DFT results

Mo_Al defect near the amorphous Al2O3/1L MoS2 interface, a-Al2O3 side, 2.9 Å from interface 1, site with 4 O nearest neighbors by HSE06+D3(BJ) (remark: one site in one model; not converged with the cell's size; this method missed its lab check; includes rebonding) => vertical +1 → +2 transition level above the valence band maximum of monolayer MoS2 0.29 eV, ionic relaxation energy in charge state +2 after a vertical transition from charge state +1 1.22 eV, mass-weighted structural difference between the equilibrium geometries in charge states +2 and +1 4.1 amu^½ Å
Mo_Si defect near the amorphous SiO2/1L MoS2 interface, a-SiO2 side, 6.9 Å from interface 2, site with 4 O nearest neighbors by HSE06+D3(BJ) (remark: one site in one model; this method missed its lab check) => vertical +1 → 0 transition level above the valence band maximum of monolayer MoS2 1.71 eV, ionic relaxation energy in charge state 0 after a vertical transition from charge state +1 1.18 eV, vertical 0 → +1 transition level above the valence band maximum of monolayer MoS2 -0.11 eV, ionic relaxation energy in charge state +1 after a vertical transition from charge state 0 0.64 eV, mass-weighted structural difference between the equilibrium geometries in charge states +1 and 0 3.0 amu^½ Å